DFT results

Crystal  Symmetry  System  Method  Remark  Result
Ru3Hf2Zr  No. 123  keeping the ZrTi2Ru3 lattice  HSE12s  -  electronic density of states near the Fermi level (within about 0.2 eV) 0.195 states/eV per atom
Mg2SrSi2  No. 139  -  HISS+SOC  -  electronic density of states near the Fermi level (within about 0.2 eV) 0.154 states/eV per atom
RuMo2TiN2  No. 44  -  MS-PBEl  -  electronic density of states near the Fermi level (within about 0.2 eV) 0.465 states/eV per atom
AgAu2In  P4/mmm  -  DFT-LDA  -  electronic density of states near the Fermi level (within about 0.2 eV) 0.265 states/eV per atom; mean carrier speed at the Fermi energy 11.82 10⁵ m/s
Sc3MoRu4  P4/mmm  -  LAK  -  electronic density of states near the Fermi level (within about 0.2 eV) 0.465 states/eV per atom
GaCoMn2  No. 216  +3.6% (001) biaxial strain, out-of-plane dimension fixed  mBEEF  -  electronic density of states near the Fermi level (within about 0.2 eV) 0.633 states/eV per atom; mean carrier speed at the Fermi energy 3.394 10⁵ m/s; spin polarisation near the Fermi level -27.83 %; largest single-site spin moment (m_max) 3.713 μ_B; ΔE vs. the undeformed cell 24.40 meV atom⁻¹; mean in-plane stress σ∥ (positive = tensile) 8.160 GPa
ScNb2B6  P6/mmm  -  r2SCAN meta-GGA  -  electronic density of states near the Fermi level (within about 0.2 eV) 0.205 states/eV per atom; Voigt–Reuss–Hill shear modulus 233.3 GPa; VRH Young's modulus 541.0 GPa; C11 605.4 GPa; C12 82.79 GPa; C13 145.9 GPa
LaNiAl  P-62m  -  HSE06 hybrid DFT  -  electronic density of states near the Fermi level (within about 0.2 eV) 0.604 states/eV per atom
PtErP  No. 216  -  SOGGA11  -  electronic density of states near the Fermi level (within about 0.2 eV) 2.468 states/eV per atom; mean carrier speed at the Fermi energy 0.585 10⁵ m/s; spin polarisation near the Fermi level -93.05 %; C11 145.4 GPa; C12 76.65 GPa; C44 -14.90 GPa
La2SrIn  P4/mmm  -  r²SCAN+SOC  doubtful  electronic density of states near the Fermi level (within about 0.2 eV) 1.391 states/eV per atom
Mo5Zr  No. 65  -  optB88-vdW  -  electronic density of states near the Fermi level (within about 0.2 eV) 0.516 states/eV per atom
Zr2ScMg  No. 25  -  GGA-PBEsol  -  electronic density of states near the Fermi level (within about 0.2 eV) 1.022 states/eV per atom; mean carrier speed at the Fermi energy 2.233 10⁵ m/s; Voigt–Reuss–Hill shear modulus 33.68 GPa; VRH Young's modulus 86.33 GPa; free-carrier plasma energy averaged over all directions 2.794 eV; directionally averaged resistivity–mean free path product 17.62 10⁻¹⁶ Ω m²